Computed values

With PET-MAD-S 1.6+D3(BJ) (machine-learned potential), we obtain for the calcium cadmium tin chloride Ca2CdSnCl8 [P4mm, no. 99] a lowest optical phonon frequency at Γ (imaginary shown as negative) of -101.9 1/cm.
Calculations on ordered Mg0.75Zn0.25O [Pm-3m, no. 221] (shear strain of +2.25% between the [001] and [110] directions) with GGA-PBEsol yield a lowest optical phonon frequency at Γ (imaginary shown as negative) of 181.2 1/cm, an average high-frequency dielectric constant of 3.716 and a directionally averaged long-wavelength refractive index of 1.928.
Calculations on the lead tin phosphide PbSnP2 [R3m, no. 160] with PBE+D3(BJ) yield a lowest optical phonon frequency at Γ (imaginary shown as negative) of 34.86 1/cm.
With r²SCAN, we obtain for CuAu-type NiPt a lowest optical phonon frequency at Γ (imaginary shown as negative) of 176.1 1/cm.
Calculations on a 2D sheet of BiSbI6 with DFT-LDA yield a lowest optical phonon frequency at Γ (imaginary shown as negative) of 29.54 1/cm.
Calculations on Ga6AlN7 [C2/m] with GGA-PBE yield a lowest optical phonon frequency at Γ (imaginary shown as negative) of 136.8 1/cm.
With GGA-PBEsol, we obtain for ordered Ge0.25Si0.75 [R3m, no. 160] (ε_biax = -2% in the (0001) plane) a lowest optical phonon frequency at Γ (imaginary shown as negative) of 87.45 1/cm.
With MACE-MPA-0 (machine-learned potential), we obtain for titanium aluminide (TiAl) [P-6m2, no. 187] (ε_biax = -2% in the (0001) plane) a lowest optical phonon frequency at Γ (imaginary shown as negative) of 158.2 1/cm.
With PET-MAD-S 1.6 (machine-learned potential), we obtain for β-CoGa ((001) in-plane biaxial strain of -4.5%, no out-of-plane cell relaxation) a lowest optical phonon frequency at Γ (imaginary shown as negative) of 295.8 1/cm.
With GGA-PBE, we obtain for GeSn2N4 [I-42d, no. 122] (external pressure of 8 GPa) a lowest optical phonon frequency at Γ (imaginary shown as negative) of 87.86 1/cm.
Calculations on CoAuCu2Sn4 [P3m1] with PET-OMat-S (machine-learned potential) yield a lowest optical phonon frequency at Γ (imaginary shown as negative) of 56.87 1/cm.
With Stillinger-Weber (force field), we obtain for wurtzite CdSe [P63mc] (+1.5% biaxial strain in the (0001) plane, other dimensions held) a lowest optical phonon frequency at Γ (imaginary shown as negative) of 73.05 1/cm.
With MACE-MPA-0 (machine-learned potential), we obtain for ordered In0.5Al0.5P [P-4m2, no. 115] (uniaxial ε_[001] = -3%, ε⊥ = 0) a lowest optical phonon frequency at Γ (imaginary shown as negative) of 104.6 1/cm.
Calculations on WMo3S8 [Imm2] with GFN1-xTB (tight binding) (remark: doubtful: it relaxed to a cell whose proportions differ from the given one's by over 8%) yield a lowest optical phonon frequency at Γ (imaginary shown as negative) of 21.69 1/cm.
Calculations on ordered W0.5Mo0.5Te2 [P-6m2, no. 187] with rev-vdW-DF2 yield a lowest optical phonon frequency at Γ (imaginary shown as negative) of 23.70 1/cm.
With EAM (force field), we obtain for Fe5Ni intermetallic [P-3m1, no. 164] a lowest optical phonon frequency at Γ (imaginary shown as negative) of 50.69 1/cm.
Calculations on w-indium nitride ((11-20) in-plane biaxial strain of -2.25%, no out-of-plane cell relaxation) with GGA-PBE yield a lowest optical phonon frequency at Γ (imaginary shown as negative) of 79.66 1/cm.
With GGA-PBEsol, we obtain for ordered Hf0.5Ti0.5SSe [C2, no. 5] (same cell size and shape as HfSnS2Se2) a lowest optical phonon frequency at Γ (imaginary shown as negative) of 42.40 1/cm, an average high-frequency dielectric constant of 6.561 and a directionally averaged long-wavelength refractive index of 2.562.
Calculations on MgCoO2 [R-3m] with GGA-PBEsol yield a lowest optical phonon frequency at Γ (imaginary shown as negative) of 224.0 1/cm.
With PET-MAD-S 1.6 (machine-learned potential), we obtain for AlBN2 [R3m, no. 160] ((0001) in-plane biaxial strain of +1%, no out-of-plane cell relaxation) a lowest optical phonon frequency at Γ (imaginary shown as negative) of 320.0 1/cm.
Calculations on InSbSe2Te [R3m] with DFT-LDA yield a lowest optical phonon frequency at Γ (imaginary shown as negative) of 51.62 1/cm.
With DFT-LDA, we obtain for scrutinyite (lead dioxide) (remark: doubtful: it relaxed to a cell whose proportions differ from the given one's by over 8%) a lowest optical phonon frequency at Γ (imaginary shown as negative) of 54.43 1/cm.
Calculations on HfNbCN [P4/mmm] (+1.5% biaxial strain in the (001) plane, other dimensions held) with SevenNet-0 (machine-learned potential) yield a lowest optical phonon frequency at Γ (imaginary shown as negative) of 83.45 1/cm.
Calculations on 2H-chromium diselenide (ε_biax = +2% in the (0001) plane) with DFT-LDA yield a lowest optical phonon frequency at Γ (imaginary shown as negative) of 26.48 1/cm.
Calculations on NiCuAl4 [P4/mmm] with SevenNet-l3i5 (machine-learned potential) yield a lowest optical phonon frequency at Γ (imaginary shown as negative) of 62.73 1/cm.
With SevenNet-l3i5 (machine-learned potential), we obtain for the iridium silicide Ir3Si [Pm-3m, no. 221] a lowest optical phonon frequency at Γ (imaginary shown as negative) of -109.3 1/cm.
Calculations on CdSnP2 [I-42d] (on the lattice of ZnSnP2) with MACE-MPA-0 (machine-learned potential) yield a lowest optical phonon frequency at Γ (imaginary shown as negative) of 23.41 1/cm.
Calculations on TiCoAgAl intermetallic [P4mm, no. 99] (ε_biax = -1.2% in the (001) plane) with EAM (force field) (remark: doubtful: it relaxed to a cell whose proportions differ from the given one's by over 8%) yield a lowest optical phonon frequency at Γ (imaginary shown as negative) of 88.33 1/cm.
With PBE+D3(BJ), we obtain for antimony selenide (Sb2Se3) [Pnma, no. 62] a lowest optical phonon frequency at Γ (imaginary shown as negative) of 20.13 1/cm.
With GGA-PBEsol, we obtain for ordered AlP0.5As0.5 [P3m1, no. 156] (ε_biax = -4.5% in the (11-20) plane) a lowest optical phonon frequency at Γ (imaginary shown as negative) of 39.68 1/cm.
With PBE+D3(BJ), we obtain for Bi2Te2Se [R-3m] a lowest optical phonon frequency at Γ (imaginary shown as negative) of 41.41 1/cm.
Calculations on ordered ZnS0.5Se0.5 [P3m1, no. 156] (external pressure of 2 GPa) with GGA-PBEsol yield a lowest optical phonon frequency at Γ (imaginary shown as negative) of 57.15 1/cm and an average high-frequency dielectric constant of 6.581.